Computed values

Formula	Symmetry	Case	Functional	Remark	Result
1T-HfS2	P-3m1	Si_{S}	DFT-HSE06	this charge state isn't settled	nearest-neighbour Si–Hf distance, charge state 0 2.73 Å; off-centre displacement of the Si atom at charge 0 0.29 Å; nearest-neighbour Si–Hf distance, charge state -1 2.62 Å; off-centre displacement of the Si atom at charge -1 0.30 Å; nearest-neighbour Si–Hf distance, charge state -2 2.55 Å; off-centre displacement of the Si atom at charge -2 0.26 Å
ordered Hf0.5Zr0.5O2	P-1	Si_{O}, an ordered alloy, on the 2i site with 1 Hf + 2 Zr + 1 O neighbours at a mean 2.20 Å	DFT-HSE06	this charge state isn't settled	nearest-neighbour Si–Hf distance, charge state -4 2.44 Å; off-centre displacement of the Si atom at charge -4 1.34 Å